| Formula | Space group | Functional | Remark | Energy of mixing from K2ClI and Cs2ClI in the P4/mmm structure [meV/atom] |
|---|---|---|---|---|
| CsK3Cl2I2 | I4/mmm | DFT-PBEsol | doubtful: the cell and its end members may not have kept one structure | 3.099 |
| CsKClI | P4/mmm, no. 123 | RPBE+D3(BJ) | doubtful: it includes the strain energy of another functional's geometry | 78.29 |